First-principles data

InBN2 in P-4m2 / PBE (remark: doubtful: it includes the strain energy of another functional's geometry) / excess enthalpy over a mechanical mixture of F-43m BN and F-43m InN: 614.8 meV per atom